With r2SCAN+U, we obtain for ScMnF₇ in P2₁, #4 an energy separation to the next valence band of the same spin of 0.18 eV.

With r2SCAN, we obtain for UCu₂K₂S₄ in C2/m, #12 an energy separation to the next valence band of the same spin of 0.41 eV.

With r2SCAN+rVV10, we obtain for C₄H₁₄F₄N₂O₂V in P-1, #2 an energy separation to the next valence band of the same spin of 0.00 eV.

With r2SCAN, we obtain for PtAgNa₂O₄ in P2/m, #10 an energy separation to the next valence band of the same spin of 0.08 eV.

Calculations on FeI₃O₉ in P6₃, #173 with r2SCAN yield an energy separation to the next valence band of the same spin of 0.00 eV.

With r2SCAN+rVV10, we obtain for MnYSrSe₄ in P2₁/m, #11 an energy separation to the next valence band of the same spin of 0.05 eV.

Calculations on La3FeSiS7 in P63 with r2SCAN yield an energy separation to the next valence band of the same spin of 0.00 eV.

Calculations on Cr₃GaMn₂S₈ in R-3m, #166 with r2SCAN yield an energy separation to the next valence band of the same spin of 0.00 eV.

Calculations on K2CeSnSe4 in P2/m with r2SCAN+rVV10 yield an energy separation to the next valence band of the same spin of 0.00 eV.

With r2SCAN+U, we obtain for BiCrAsO6 in C2 an energy separation to the next valence band of the same spin of 0.45 eV.

With r2SCAN+U, we obtain for Mn₂NiLi₂O₆ in Cmce, #64 an energy separation to the next valence band of the same spin of 0.35 eV.

Calculations on MoCa₂K₃O₆ in C2/m, #12 with r2SCAN+U yield an energy separation to the next valence band of the same spin of 1.61 eV.

With r2SCAN+U, we obtain for VNa₂Cs₃F₉ in C2/m, #12 an energy separation to the next valence band of the same spin of 0.37 eV and an energy offset to the valence-band maximum of the other spin channel of 0.42 eV.

With r2SCAN+U, we obtain for CeLi₂KBr₆ in R3, #146 an energy separation to the next valence band of the same spin of 1.23 eV and an energy offset to the valence-band maximum of the other spin channel of 1.23 eV.

Calculations on CsK2WF6 in P21/c with r2SCAN+U yield an energy separation to the next valence band of the same spin of 0.00 eV.

Calculations on FeBiO₃ in C2/m, #12 with r2SCAN+U yield an energy separation to the next valence band of the same spin of 0.17 eV.